Calculations on TaNb3N4O4 [Cm] with DFT-PBE yield a ΔH_mix relative to TaNO (C2/m) and NbNO (C2/m) of 4.721 meV/atom.
With DFT-PBE, we obtain for NbTa3N4O4 [Cm] a ΔH_mix relative to TaNO (C2/m) and NbNO (C2/m) of 4.374 meV/atom.